Computed values

## non-crystalline In2O3, In atom (bonded to 6 O at 2.07 to 2.43 Å), quenched, defect-free, sample ID 6
LAK on r2SCAN geometries results
remark: such values missed their lab check, which had only other elements; a learned potential made the glass
quadrupole coupling C_Q of ¹¹⁵In: -344 MHz

## indium gallium oxide (amorphous, 1 In per 2 Ga), In atom (bonded to 4 O; to 5 O without the defect; 2.68 Å from the defect) at interstitial H (charge -1; as H on metal; nearest metals Ga at 1.8 Å, In at 2.0 Å, In at 2.7 Å, Ga at 3.2 Å and In at 3.4 Å)
HSE06 on r2SCAN geometries results
remark: such values missed their lab check, which had only other elements; a learned potential made the glass; usually not the lowest form at this charge
quadrupole coupling C_Q of ¹¹⁵In: 409 MHz